When an O atom (bonded to 2 In, 1 Ga and 1 Zn; 2.65 Å from the defect) at an O vacancy holding one H (charge -1; as H on metal; the missing O was bonded to 1 In, 1 Ga and 2 Zn; nearest metals Zn at 1.7 Å, Ga at 2.0 Å, Zn at 2.3 Å, In at 2.5 Å and Zn at 3.2 Å) in reduced-density amorphous InGaZnO₄ (ρ = 4.75 g cm⁻³) is calculated with DFT-r2SCAN (remark: not checked against measurements; a learned potential made the glass; it may ionize in a larger cell; metals trap two of the electrons, and in HSE06 such forms are almost never as stable as charge +1; without the cell's charged background, about 0.2 eV higher per unit of positive charge; with the core hole its sign may differ), the initial-state O 1s binding energy relative to the average for oxygen in the defect-free film is -0.33 eV and the initial-state O 1s core-level shift (CLS) from the same atom's binding energy in the pristine structure is -0.26 eV.